1. AlIn₂La₈ (C2/m): r2SCAN meta-GGA field gradient Vzz (In) -6.23 ×10²¹ V/m², field gradient's asymmetry (In) 0.59, quadrupole coupling size (In) 116 MHz, highest NQR line (In) 18.8 MHz, field gradient Vzz (Al) -1.44 ×10²¹ V/m², field gradient's asymmetry (Al) 0.87